Computed values

r2SCAN+rVV10 predicts that Sr$_2$Sb (strontium antimonide) [P4/nmm] has an electron effective mass m* of 0.65 mₑ.
r2SCAN+U gives Mn$_6$TiO$_{12}$ (manganese titanium oxide) [P$\bar{1}$] a Ti atomic magnetic moment μ(Ti) of 0.07 Bohr magnetons.
DFT-r2SCAN gives NiPtSb4 [P2/m] a L* value of 81, a colour parameter a* of 1, a b* of -3 and a C*$_{ab}$ of 3.
DFT-r2SCAN gives Sr2Mg2Cu [C2/c] a ħω_p (intraband, unscreened) of 3.37 eV, a lowest bare plasma energy over all polarisations of 2.73 eV, a lowest plasmon excitation energy of 9.18 eV, a −ε$_1$/ε$_2$ at 633 nm of 1.1, a solar-weighted absorptance of an optically thick sample of 29 % and a VLT (10 nm film) of 43 %.